DFT results

According to r²SCAN+rVV10, a single W adatom on Cu(111) with Sn in a quarter of its top layer (remark: the adatom is metastable, as it's lower once it enters or rearranges the surface; functionals disagree on its spin; the added element's arrangement is assumed) has an adatom–surface-atom exchange energy of -1.458 eV.